Simulation summary

B2GP-PLYP-D3(BJ)//ωB97X-D3(BJ) predicts that the gas-phase dissociative ionization e⁻ + AsMe2(iPr) → AsMe(iPr) + CH3⁺ + 2 e⁻ (remark: not checked against measurements) has an E_th (thermochemical, 0 K) of 12.48 eV.
rev-vdW-DF2 predicts that SiI adsorbed on Si/Ti-terminated Ti5Si3(0001) (remark: the program warned about an electronic state) has a minimum bond length from adsorbed-species silicon to surface titanium of 2.38 angstrom, a nearest-neighbour distance from adsorbate Si to surface Si of 2.71 angstrom, a minimum bond length from adsorbed-species iodine to surface titanium of 2.97 angstrom and an intramolecular Si–I bond length of the adsorbed species of 2.52 angstrom.
HSE predicts that monoclinic CaSb2 (P2_1/m) (geometry optimized at the r²SCAN level, axis convention b < a < c) (remark: without dispersion, so weakly bound layers or chains may lie too far apart) has a Fermi velocity averaged over the Fermi surface of 5.77 ×10⁵ m/s.
r²SCAN predicts that the point defect N_i in cubic AsGa (charge -1, atom: As with 1 N at 1.84 Å and 3 Ga at 2.37 to 2.69 Å, 1.8 Å from the defect) has an As Bader charge q (ground state) of 0.00 e and a change in As Bader charge relative to the perfect crystal of 0.67 e.
r²SCAN on rescaled PBEsol geometries predicts that a self-supporting film (orientation (111), thickness 1.81 nm) of cubic Pt (Fm-3m) (8 monolayers) (remark: not checked against measurements) has an excess energy with respect to bulk at 0 K of 0.177 eV atom⁻¹ and an energy relative to bulk, normalised to the nominal surface area (T = 0 K) of 1.69 J m-2.
HSE06 on r²SCAN geometries predicts that an O atom (bonded to 2 In and 1 Ga at 1.82 to 2.11 Å) in amorphous mixed oxide of indium, gallium and zinc in the atomic proportions 2:2:1 (quenched, defect-free, sample ID 3) (remark: such values missed their lab check; a learned potential made the glass) has a C_Q (e²qQ/h) of ¹⁷O of 5.37 MHz.
LDA on r²SCAN+rVV10 geometries gives a free-standing (001) film of 8 cation layers cut from polar orthorhombic (Pca21) ZrO2 (polar axis c, with 2 × (O replaced by 2 F) on each face per 27 Å² cell, faces named by its polarization as cut) (remark: not checked against measurements; the film left that phase as it relaxed, and what it became depends on the search; rough, as the bare film leaves this phase) a reaction energy relative to the bare film per O replaced by 2 F, consuming HF and releasing H2O (negative if favorable) of -2.883 eV.
LAK on r²SCAN geometries predicts that an O atom (bonded to 1 In, 1 Ga and 2 Zn; to 1 In, 1 Ga and 1 Zn without the defect; 3.95 Å from the defect) at an O vacancy (charge +2; the missing O was bonded to 1 In and 3 Zn; nearest metals Zn at 2.1 Å, In at 2.2 Å, Zn at 2.7 Å, Zn at 2.8 Å and Ga at 3.3 Å) in reduced-density amorphous InGaZnO4 (ρ = 5.53 g cm⁻³) (remark: such values missed their lab check; a learned potential made the glass) has a C_Q (e²qQ/h) of ¹⁷O of -2.48 MHz.